Computed values

Crystal  Symmetry  System  Method  Result
Th2Ru2Pb  Cmmm  -  r²SCAN  ρ$_{calc}$ 12.10 g/cm3; signed distance to the hull of all other phases (positive above) -86 meV/atom; atomisation energy per atom 5.98 eV atom⁻¹; density of states at the Fermi level 0.56 per eV per atom
chalcopyrite CuGaSe$_{2}$  -  neutral missing Se atom, Se-rich growth conditions  r²SCAN+rVV10  defect formation energy 3.0 eV